DFT results

Compound & Symmetry & System & Functional & Remark & Result \\
\hline
orthorhombic MnSe & Cmc2$_1$ & - & vdW-DF-C09 & - & largest spin moment on one atom 4.177 μB \\
Ba2Sc2Ag2Te5Se & Amm2 & - & DD-PBE0 & - & computed band gap 1.02 eV \\
tetragonal RuNiZn$_2$ & P4/mmm & on the lattice of FeNiZn2 & r2SCAN & without LO-TO splitting & top optical phonon 275 cm-1 \\
tetragonal ordered LiAlSi$_{0.5}$Ge$_{0.5}$ & P$\bar{4}$m2 & - & PET-OMAD-S (machine-learned potential) & - & volume 17.3 Å³/atom \\
monoclinic ordered Cs$_{0.2}$K$_{0.6}$Rb$_{0.2}$F & Cm & - & r2SCAN & - & static permittivity 6.7 \\
L12 Fe$_3$Ga & - & - & LDA & - & net moment 1.70 μB/atom \\
orthorhombic NbSi & Cmcm & - & LDA & - & density of states within about 0.2 eV of the Fermi level 0.563 states/eV per atom; mean Fermi velocity 4.994 10⁵ m/s \\
orthorhombic In$_3$GaAl$_2$Sb$_6$ & Pmm2 & - & r2SCAN & - & longitudinal speed of sound in a polycrystal 4.061 km/s; transverse speed of sound in a polycrystal 2.292 km/s; elastic Debye temperature 238.8 K \\
tetragonal Al$_5$GaSn & P4/mmm & - & OFR2 & - & volume 18.8 Å³/atom \\
tetragonal TiPt$_2$Cu & I4/mmm & - & HSE06 & - & lowest optical phonon at the zone centre (negative if imaginary) 114.6 cm⁻¹ \\
cubic ScMn$_5$ & F$\bar{4}$3m & - & WC & not the ground state & net moment 2.81 μB/atom \\
tetragonal SrPbBr$_2$Cl$_2$ & P$\bar{4}$m2 & - & PBEsol & doubtful & hole mass (harmonic mean over directions) 1.248 m_e \\